Within HSE12s, the (10-10) surface of Ti2NiAl3 (space group P63/mmc) (4.4 Å film) is found to have a net moment of 0.5 μB per atom.